## Zr2In9 (No. 164)
HSE06 results
density of states within about 0.4 eV of the Fermi level: 0.370 states/eV per atom